Simulation summary

compound, system, functional, remark, ¹⁷O quadrupole coupling constant (C_Q) [MHz]
low-density amorphous InGaZnO₄ (4.75 g/cm³), "O atom (bonded to 2 Ga and 1 Zn at 1.81 to 1.93 Å), quenched, defect-free, sample ID 1", r²SCAN with semicore states, such values missed their lab check; a learned potential made the glass, 5.11